Computed values

Formula	Symmetry	System	Theory	Result
CaHfS3	Pnma	-	DFT-PBEsol	atomic volume 21 Å^3/atom
Ta4CN	C2/m	neutral H interstitial, 36-atom cell	DFT-HSE06	near-Fermi-level density of states (DOS, window half-width ≈ 0.4 eV) 0.316 states/eV per atom
CuPd<sub>3</sub>Ba<sub>8</sub>	R-3m, rhombohedral	substitutional Ni on the Pd site, 1 out of 6	DFT-r2SCAN	substitutional energy 1.6 eV
L12 Rh<sub>3</sub>Ta	-	substitutional Cd on the Rh site, 1 out of 24	DFT-r2SCAN	near-Fermi-level density of states (DOS, window half-width ≈ 0.4 eV) 0.559 states/eV per atom
InPd<sub>2</sub>SrSi	P4/nmm, tetragonal	substitutional Ca on the Sr site, with 25% calcium	DFT-r2SCAN	cell length a 4.372 angstrom; c lattice constant 10.65 angstrom; average distance from the impurity site to the 17 nearest atoms 3.380 angstrom; ΔV/V (per-atom volumes) -1.343 %
SrCaPd4In2	P-6m2	neutral In-on-Ca antisite, 32-atom cell	DFT-HSE06	near-Fermi-level density of states (DOS, window half-width ≈ 0.4 eV) 0.385 states/eV per atom
Al<sub>3</sub>Ga<sub>2</sub>Ag(010) slab	C2/m, monoclinic	film 4.3 angstroms in thickness	DFT-r2SCAN	electron work function 4.4 eV
CuFeHf<sub>2</sub>	P4/mmm, tetragonal	-	DFT-HSE06	near-Fermi-level density of states (DOS, window half-width ≈ 0.2 eV) 0.551 states/eV per atom; spin polarization around the Fermi energy -21.03 %; largest atomic spin magnetic moment 1.893 μB